First-principles data

Q: What does r²SCAN give for Zr₂SrBaO₆ (Cmmm)?
A: The elastic constant C11 is 289 GPa, the elastic constant C12 is 60.7 GPa, the elastic constant C13 is 99.2 GPa, the elastic constant C22 is 289 GPa, the elastic constant C23 is 98.0 GPa and the elastic constant C33 is 330 GPa.

Task: estimate the HSE result for InSc₂Na₃S₆ (C2/m).
Answer: calculated minimum vertical gap between the valence and conduction bands 3.07 eV and calculated band gap in the presence of spin-orbit coupling 2.72 eV

Task: estimate the r²SCAN shifted to the HSE06 gap result for WMgLaNaO₆ (C2/m).
Answer: refractive index at 589 nm nearly normal to the ab plane 2.06, real part of the refractive index at 589 nm with the electric field 4° off the a axis 2.11 and real part of the refractive index for E ∥ b at 589 nm 2.12

Q: What does HSE give for Sn₂In₂KBr₇ (Imm2)?
A: The calculated minimum vertical gap between the valence and conduction bands is 2.02 eV, the calculated band gap in the presence of spin-orbit coupling is 1.83 eV and the calculated lowest direct bandgap including spin-orbit interaction is 1.83 eV.

Task: estimate the HSE result for Er₂PbSe₄ (Pnma) (remark: 4f levels left out).
Answer: calculated band gap Eg 2.64 eV

Q: What does r²SCAN give for CuLaSrS₃ (Pnma)?
A: The average QTAIM charge of Sr is 1.53 e, the average QTAIM charge of La is 1.91 e, the average QTAIM charge of Cu is 0.41 e and the average QTAIM charge of S is -1.28 e.

Q: What does r²SCAN give for InMgBa (P4/nmm)?
A: The lightness in the CIE L*a*b* color space is 77, the a* (CIELAB colour) is 0.00, the CIELAB yellow-blue coordinate b* is 7 and the chroma (C*ab) is 7.

Q: What does r²SCAN give for ZnAuTa₂ (P4mm)?
A: The unscreened free-electron (Drude) plasma energy is 5.67 eV, the minimum principal-axis bare plasma energy ħω_p,min is 5.01 eV, the lowest plasmon excitation energy is 17.17 eV, the negative of the ratio of the real to the imaginary part of the permittivity at 633 nm is 0.21, the solar absorptance αs (opaque) is 37 % and the fraction of daylight transmitted by a 10-nm-thick film is 22 %.